First-principles data

DFT-HSE06 gives MgCd4Zn2Te7 (Imm2) a theoretical band gap of 1.8 eV. DFT-r2SCAN predicts that Co3V4O6F6 (C2) has a magnetic moment of 0.2 μ_B/atom. EAM (force field) predicts that Ti2CuAl2 (R3m) (remark: without LO-TO splitting) has a highest-frequency Γ mode without LO–TO splitting of 278 1/cm. DFT-r2SCAN gives MnFeCo3Ni3 (Cccm) a distance from iron to the furthest atom in its first coordination sphere of 2.517 angstrom.